Calculated properties

| Crystal | Space group | Case | Theory | Remark | Electron effective mass [electron masses] |
|---|---|---|---|---|---|
| Sn2SeTe | - | sheet, +1% biaxial strain in its plane | LAK | doubtful: it relaxed to a cell whose proportions differ from the given one's by over 8% | 0.22 |
| Ga2MgS4 | R3m | - | r²SCAN | - | 0.14 |
| F6NaRhSr | P312 | biaxially strained by +1.6% in the (0001) plane | TASK | doubtful | 6.61 |
| CuPt-ordered AsGa2P | - | at a pressure of 0.5 GPa | PBEsol+SOC | - | 0.09 |